First-principles data

CCr2NNb2 (P4mm), -0.75% biaxial strain in the (001) plane by r²SCAN → unit cell dimension a 3.023 Å, cell parameter along the c axis 7.334 Å, mass density 7.824 g/cc, average nearest-neighbor distance ⟨dNN⟩ 2.073 Å, smallest first-neighbour distance of nitrogen 2.018 Å, maximum first-shell N–neighbour separation r_max 2.318 Å
TaNbO5 (P21/m), +2.4% biaxial strain in the (001) plane by PBEsol → unit cell dimension a 3.935 Å, length of lattice vector b 7.897 Å, cell parameter along the c axis 6.709 Å, mass density 5.895 g/cc, average nearest-neighbor distance ⟨dNN⟩ 1.948 Å, smallest first-neighbour distance of tantalum 1.924 Å
CHfNW (P3m1), on the lattice of HfNbCN by rev-vdW-DF2 → DOS within ~0.2 eV of EF 0.487 states/eV per atom, ⟨vF⟩ 4.145 10⁵ m/s
Au3Rb5 (P3m1) by PET-OMAD-S (machine-learned potential) → mean atomic volume 52.7 Å³/atom